DFT results

At the r2SCAN meta-GGA level, recoil-free γ-ray resonance absorption by antimony-121 in YBi₂SbO₈ (Cmmm) shows a Sb isomer shift relative to InSb of 7.47 mm/s, a quadrupolar coupling constant at the Sb nucleus of 2.13 mm/s, an electric field gradient Vzz at Sb of -4.86 ×10²¹ V/m² and a quadrupole asymmetry parameter for antimony of 0.21. According to r2SCAN meta-GGA, MgRh₂CuB (P4/mmm) has a color coordinate L* of 76, a CIELAB a* (+ red, − green) of 4, a colour coordinate b* of -1 and a colour coordinate C* (CIELAB) of 4.